First-principles data

## AgBi<sub>2</sub>Se<sub>4</sub>Sn in P2/m
r2SCAN+rVV10 results
distance between the nearest silver and selenium atoms: 2.92 Å
distance between the nearest bismuth and selenium atoms: 2.94 Å
distance between the nearest tin and selenium atoms: 2.95 Å